DFT results

Calculations on a Hf atom (in Cl3HfMgO; bonded to O and 3 Cl) of the adsorbed product of the step Mg-O-H* + HfCl4 → Mg-O-HfCl3* + HCl (earlier: MgCp2 binds at O-H and loses Cp as CpH, then H2O replaces the grafted group's Cp with OH, releasing CpH) on α-cristobalite SiO2(101) with 4.9 single silanols per nm² (coverage 0.61 per nm²) with PBEsol ΔSCF on r2SCAN+rVV10 geometries (remark: not checked against measurements; the product may have lower forms; less sure for a transition metal in a compound) yield an E_B(Hf 4f7/2) − E_B(Hf 4f7/2 of Hf bonded to 4 Cl in gas-phase HfCl4) of -1.66 eV.
With r2SCAN ΔSCF on r2SCAN+rVV10 geometries, we obtain for a Hf atom (in C7H11HfN; bonded to N and 5 C, and to 4 O of the surface) of the adsorbed product of the step O-H* + O-Hf(C5H5)(NMe2)2* → (O)2Hf(C5H5)(NMe2)* + HNMe2 (earlier: HfCp(NMe2)3 binds at O-H and loses NMe2 as HNMe2) on hydroxylated m-HfO2(-111) with terminal and bridging OH coverages of 2.3 and 2.3 nm⁻² (adsorption density 0.76 nm⁻²) (remark: its lab check passed, but had no case like this; the product may have lower forms; less sure for a transition metal in a compound) a ΔE_B(Hf 4f7/2) relative to the substrate line of -0.49 eV, a Hf 4f7/2 XPS shift due to initial-state effects, measured from the substrate's own peak of -0.45 eV and a screening component of the substrate-referenced hafnium 4f7/2 binding-energy shift of -0.04 eV.